Cu_6 cluster on Si(100)-(2×1) with H on both dimer atoms, one apiece, lowest form found, unreacted with the surface by rev-vdW-DF2 (remark: the same calculation in r2SCAN+rVV10 missed its lab check; rests on an intact structure that is metastable against reacting with the surface) → E/atom above the bulk metal 1.11 eV, cluster binding energy per atom with respect to atoms in vacuum (> 0 if bound) 2.49 eV, splitting energy into 4-atom + 2-atom adsorbed clusters 1.02 eV, splitting energy into 3-atom + 3-atom adsorbed clusters 1.55 eV
a 6-atom Pt cluster on TiN(111), with a full layer of O in the places of the next N, lowest form found, unreacted with the surface by RPBE (remark: the same calculation in r2SCAN+rVV10 missed its lab check; a larger cell may hold a lower, longer shape; rests on an intact structure that is metastable against reacting with the surface; an idealized termination) → E/atom above the bulk metal 1.69 eV, cluster binding energy per atom with respect to atoms in vacuum (> 0 if bound) 3.14 eV, splitting energy into 4-atom + 2-atom adsorbed clusters 3.83 eV, splitting energy into 3-atom + 3-atom adsorbed clusters 3.28 eV